- PdPtFe6 in P-6m2: r2SCAN D(E) averaged from about 0.2 eV below to about 0.2 eV above E$_F$ 0.787 states/eV per atom, degree of spin polarisation around E$_F$ -64.80 %, maximum atom-resolved spin moment 3.095 μB
- Zn$_2$AuCdY$_4$ in Pmm2, #25: vdW-DF-cx D(E) averaged from about 0.2 eV below to about 0.2 eV above E$_F$ 0.903 states/eV per atom
- PtGe4S3Te2 in I4mm: LDA D(E) averaged from about 0.2 eV below to about 0.2 eV above E$_F$ 0.351 states/eV per atom
- Ta6FeAlGa in P-6: BEEF-vdW D(E) averaged from about 0.2 eV below to about 0.2 eV above E$_F$ 0.602 states/eV per atom